Calculated properties

Calculations on an O atom (neighbours Zn at 1.90 Å (which has 4 O), Zn at 1.97 Å (4 O), Zn at 1.99 Å (4 O), In at 2.17 Å (5 O); 2.78 Å from the defect) at an O vacancy holding one H (charge -1; as H on metal; the missing O was bonded to 1 In, 1 Ga and 1 Zn; nearest metals Zn at 1.7 Å, Ga at 1.7 Å, In at 2.3 Å, In at 2.8 Å and Zn at 3.2 Å) in amorphous phase of In-Ga-Zn-O with 2:1:3 cation stoichiometry with LAK ΔSCF on r2SCAN geometries (remark: not checked against measurements; a learned potential made the glass; it may ionize in a larger cell; metals trap two of the electrons, and in HSE06 such forms are almost never as stable as charge +1; without the cell's charged background, about 0.2 eV higher per unit of positive charge) yield an O 1s core-level binding energy shift relative to the O average in the defect-free film of -0.48 eV.
Calculations on CF3CHO* dissociation to CF3CO* + H* on N/Ir(111) with 3.9 N atoms/nm² (1.03 nm² cell) with optB88-vdW//rev-vdW-DF2 (remark: not checked against measurements) yield a surface reaction energy ΔE, each adsorbate in its own cell of -0.46 eV.
Calculations on In2O3:F (Ia-3, [F] = 4.8×10²⁰ cm⁻³, 1.04% of O sites) (periodic array of neutral dopants, at the undoped r2SCAN lattice, no spin-orbit coupling) with DFT (r2SCAN) (remark: the same calculation in HSE06 missed its lab check) yield a calculated ΔEg on doping (host-like band edges) of -0.028 eV.
With HSE06 + transition-state theory with a kT/h prefactor, we obtain for oxygen vacancy near the HfO2/GaN(0001) interface (1.5 Å into the amorphous HfO2 from interface 2, the N face, (000-1), of GaN against HfO2, total charge +1, reaction: H in the O vacancy → the vacancy + H on a nearby anion) (remark: one path at one site in one model; not checked against measurements) a log10 of the ZPE-corrected forward rate constant in s⁻¹ at 125 °C of -10.9, a log10 of the ZPE-corrected forward rate constant in s⁻¹ at 400 °C of -1.0, a log10 of the ZPE-corrected reverse rate constant in s⁻¹ at 125 °C of 9.1 and a log10 of the ZPE-corrected reverse rate constant in s⁻¹ at 400 °C of 10.9.
With PBEsol on HSE06 geometries, we obtain for Ir in an interstitial position (Ir(i)) in wurtzite GaN (charge +2, spin 1/2, about Cs symmetry, nucleus: Ga with 4 N at 1.90 to 1.92 Å, 3.49 Å from the atom with the most spin) (remark: this charge is never the stable one) a ⁶⁹Ga quadrupole coupling constant of 23.9 MHz and a spin density integrated over the atom's Voronoi cell of 0.014 electrons.
With r2SCAN+rVV10, we obtain for HfO2:Gd (Pca2₁, 6.25% cation-site substitution, 1.56% of O sites vacant for charge balance) (clamped to the polar phase's (001) plane at +2% biaxial strain, in its own lowest orientation, one quasi-random Hf30Gd2O63 cell) an effective coordination number around Gd of 6.4, an average bond distance of Gd to its bonded neighbors of 2.303 Å, an effective coordination number around Hf of 6.5, an average bond distance of Hf to its bonded neighbors of 2.135 Å, an effective coordination number around O of 3.3 and an average bond distance of O to its bonded neighbors of 2.141 Å.
With r2SCAN+rVV10, we obtain for the etch reaction ZrO2(s) + 4 iPrOH(g) → Zr(OiPr)4(g) + 2 H2O(g) of periodic bulk crystal of ZrO2 in P21/c (remark: the last uptake includes an O atom's return to its site) an overall reaction energy, normalized per atom removed of 1.69 eV.
With PBE0-D3(BJ)/SMD//B3LYP-D4, we obtain for the aqueous cleavage of the Si-O bond of Si(OH)2-O in the ring Si(OH)2O(SiH2O) (a cluster model of strained SiO2) by OH⁻ with N(CH3)4⁺ (3 further explicit waters, etchant at 1 mol/L, its parts already together, associative path) (remark: this method missed its lab check; the change with temperature is unreliable) a log10(k_Eyring/s⁻¹) per bond at 80 °C with 1 mol/L pre-associated etchant of 7.3.
Calculations on an In atom (bonded to 5 O; 3.17 Å from the defect) at interstitial H (charge -1; as H on metal; nearest metals In at 1.8 Å, Zn at 2.2 Å, In at 2.8 Å, In at 3.2 Å and In at 3.2 Å) in amorphous phase of In-Ga-Zn-O with 10:1:1 cation stoichiometry with DFT (r2SCAN) (remark: not checked against measurements; a learned potential made the glass; usually not the lowest form at this charge; includes a lasting rearrangement of the glass; without the cell's charged background, about 0.2 eV higher per unit of positive charge; with the core hole its sign may differ) yield an initial-state indium 1s core-electron binding energy minus its mean value in the film without defects of -0.58 eV and an In 1s binding energy shift in the initial-state approximation, relative to the same atom without the defect of -0.04 eV.
Calculations on the etch step *GaCl + Cl2(g) → *GaCl-Cl + Cl (on 1 P), where Cl is shared with Ga (Cl2 splitting its Cl-Cl bond; once the site has reacted with 1 Cl2) on GaP(110) (clean surface) (1.25 nm² cell) with r2SCAN+rVV10 yield a ZPE correction to the reactant adsorption energy of 0.02 eV and a ΔZPE of reaction, from isolated reactants to product of 0.03 eV.
Calculations on an O atom (of a hydroxyl; neighbours Ga at 1.88 Å (which has 4 O), Ga at 1.89 Å (5 O); H at 1.043 Å; 1.04 Å from the defect) at interstitial H (charge +1; as a hydroxyl; nearest metals Ga at 2.3 Å, Ga at 2.6 Å, Ga at 2.8 Å, Ga at 2.8 Å and Ga at 2.8 Å) in indium gallium oxide (amorphous, 1 In per 5 Ga) with HSE06 on r2SCAN geometries (remark: such values missed their lab check; a learned potential made the glass) yield a ¹⁷O QCC (C_Q) of 5.01 MHz and a quadrupolar asymmetry parameter ηQ of 0.43.
With hybrid DFT (HSE06), we obtain for the Pt-S pair (Pt(Si)–S(Si)) in diamond cubic Si (charge +1, spin 1/2, about C1 symmetry, nucleus: Si with 4 Si at 2.35 to 2.37 Å, 5.92 Å from the atom with the most spin) (remark: the isotropic part lacks core polarization) a smallest-magnitude principal value of the ²⁹Si hyperfine tensor of -18.5 MHz, an intermediate-magnitude principal value of the ²⁹Si hyperfine tensor of -19.0 MHz and a largest-magnitude principal value of the ²⁹Si hyperfine tensor of -30.0 MHz.
With DFT (r2SCAN), we obtain for an O atom (bonded to 2 In and 1 Zn; 2.88 Å from the defect) at an O vacancy holding one H (charge +1; as H on metal; the missing O was bonded to 2 In and 1 Ga; nearest metals Ga at 1.7 Å, In at 2.2 Å, In at 2.3 Å, Ga at 3.0 Å and Zn at 3.1 Å) in low-density a-InGaZnO4 model with ρ = 4.75 g·cm⁻³ (remark: such values missed their lab check; a learned potential made the glass) a ¹⁷O QCC (C_Q) of 5.22 MHz and a quadrupolar asymmetry parameter ηQ of 0.25.
Calculations on an In atom (bonded to 5 O at 2.05 to 2.19 Å) in amorphous form of In2O3 (defect-free, quenched sample 5) with DFT (r2SCAN) (remark: such values missed their lab check, which had only other elements; a learned potential made the glass) yield a ¹¹⁵In nuclear quadrupole coupling constant (C_Q) of 178 MHz and a quadrupolar asymmetry parameter ηQ of 0.51.
With DFT (PBEsol), we obtain for the band of the umbrella of CH3 bonded to C (mixed with the wag of CH2 bonded to C and O; 2 modes per cell) at the reacting site after the step O-H* + SiMe3(OEt) → O-SiMe2(OEt)* + CH4 on amorphous SiO2 surface carrying 4.1 × 10¹⁴ OH/cm² (1.5 nm² cell) (remark: not checked against measurements; one small patch, and a learned potential made the glass; the product may have lower forms) an IIR per cell (E ⊥ surface) of 1.7 km/mol.
Calculations on [Mg(C10H12N2O8)(H2O)]2- in aqueous media (distorted octahedral, singlet, ligand bound by 2 amine N and 3 carboxyl O; ligand, in any protonation state: ethylenediaminetetraacetate) with B3LYP-D4/C-PCM with no outer waters yield a min. Mg–O bond length (ligand carboxyl O) of 2.037 Å, a maximum Mg–O(carboxyl) bond distance of 2.065 Å, a shortest interatomic distance from Mg to the ligand's amine N of 2.218 Å, a longest Mg–N(amine) bond length of 2.335 Å and a magnesium–water bond length of 2.049 Å.